{"formula": "ZnF2(110) facet", "case": "ligand transfer F* + Si(CH3)3(NMe2) → NMe2* + SiF(CH3)3, which hands NMe2 to a top Zn atom (originally bonded to 5 F), 1.65 nm² supercell", "xc": "r²SCAN+rVV10", "N-Zn separation at the saddle point (bond formed in the reaction) [Å]": 1.99, "Si-F separation at the saddle point (bond formed in the reaction) [Å]": 1.77, "r(Si-N) at the TS, bond broken [Å]": 2.35, "lower bound on the barrier's imaginary frequency along the reaction coordinate at the transition state [cm-1]": 69}